At the r2SCAN level, Hf3Ti3CoSeS [No. 174] (+0.8% (0001) biaxial strain) shows a volume of 16.5 Å³ per atom.
According to r2SCAN, MnCu2 [No. 63] has a magnetic moment of 1.32 μB per atom.
At the MS2 level, Ti3Co2PdSi3 [No. 38] (remark: doubtful: it includes the strain energy of another functional's geometry) shows a formation energy of -0.71 eV per atom.
At the GW (G0W0@r2SCAN) level, Mg2CdZnO4 [No. 156] (under biaxial strain of +2.4% in the (0001) plane, other dimensions fixed) shows a theoretical band gap of 2.29 eV.
At the PBEsol level, ReIr3 [No. 194] shows a volume of 14.1 Å³ per atom.
At the r2SCAN level, In3GaAl2As6 [No. 8] (-1.2% (001) biaxial strain) shows a volume of 25.1 Å³ per atom.
According to HSE06, ZnMn4Se2Te3 [I-4m2] has a magnetic moment of 2.00 μB per atom.
At the r2SCAN level, cubic antiperovskite Ba3SnO shows a formation energy of -1.62 eV per atom.
At the PBEsol level, Li3PS4 (lithium orthothiophosphate) [No. 121] shows a shear modulus (Hill average) of 12.53 GPa, a Young's modulus (Hill average) of 33.57 GPa, an elastic constant C11 of 50.73 GPa, an elastic constant C12 of 25.04 GPa and an elastic constant C13 of 30.88 GPa. Experimentally, Li3PS4 (amorphous) has a Young's modulus of 17 GPa (75Li2S-25P2S5 glass, approximate, compression stress-strain curve).
At the PBEsol level, Zr6Ge2N [No. 162] shows a density of states within about 0.2 eV of the Fermi level of 0.789 states/eV per atom.
At the PET-OMat-S (machine-learned potential) level, CdZn4S2Se3 [No. 44] (-3% (100) biaxial strain) shows a volume of 22.5 Å³ per atom.
According to HSE06, ordered In0.75Ga0.25N [No. 166] (under 7.5 GPa) has a lattice constant a of 3.172 Å, a lattice constant c of 31.18 Å, a density of 8.621 g/cm³, a mean distance to the nearest neighbour of 2.229 Å, a shortest distance from N to its first shell of neighbours of 2.160 Å and a longest distance from N to its first shell of neighbours of 2.285 Å.
According to GW (G0W0@HSE06), Ba3ZnSe4 [No. 167] has an onset of strong absorption (10 per μm) of 3.885 eV, a reflectance at 589 nm of 15.34 %, a refractive index at 589 nm of 2.288, an extinction coefficient at 589 nm of 0.000, a refractive index at 193 nm of 2.796 and an extinction coefficient at 193 nm of 1.493.
According to HSE06, VAu4 [No. 12] (+1.2% [010]/[100] shear strain) has a density of states within about 0.4 eV of the Fermi level of 0.229 states/eV per atom, an energy relative to the unstrained cell of 0.501 meV/atom and a shear stress of 0.766 GPa.
At the rigid-ion Morse (force field) level, Mg6TiO8 [No. 225] (+2% [001] uniaxial strain) shows a lowest optical phonon at the zone centre (negative if imaginary) of 148.8 cm⁻¹.
At the OFR2 level, Y2TaNbO8 [No. 3] shows a volume of 12.1 Å³ per atom.
According to revTPSS, MnFe2Pt2Pd [P4/mmm] (on the lattice of MnFe2Pt2Ni) has a theoretical band gap of 0.00 eV.
According to r2SCAN, La4Ir3Zn [No. 25] (+4.5% [100] uniaxial strain) has a lattice constant a of 4.217 Å, a lattice constant b of 4.369 Å, a lattice constant c of 10.86 Å, a density of 9.939 g/cm³, a mean distance to the nearest neighbour of 2.835 Å and a shortest distance from La to its first shell of neighbours of 2.804 Å.
At the r2SCAN level, TaTi3C2Si2 [No. 25] (under 3 GPa) (remark: doubtful: the average over energy may be far from the value at the Fermi level itself, and can even change the other way) shows a density of states within about 0.2 eV of the Fermi level of 0.498 states/eV per atom.
At the PBEsol level, TiMoMn4 [F-43m] (-0.8% biaxial strain in the (001) plane) shows a theoretical band gap of 0.00 eV.
According to r2SCAN+rVV10, AlB4As3P2 [No. 42] has a density of 3.005 g/cm³, a mean distance to the nearest neighbour of 1.927 Å, a lattice constant a of 3.390 Å, a lattice constant b of 7.729 Å, a lattice constant c of 30.11 Å and a mean distance from the As site to its first shell of neighbours of 1.953 Å.
At the HSE06+D3(BJ) level, Ga2Sb2Se3Te3 [No. 10] (remark: doubtful: it includes the strain energy of another functional's geometry) shows a formation energy of -0.24 eV per atom.
According to PBEsol, MgCd2Zn2O5 [No. 119] (+0.8% (001) biaxial strain) has a theoretical smallest direct gap of 0.380 eV.
According to PBEsol, Ag2CdGeS3Te [Pm] has a theoretical band gap of 0.00 eV.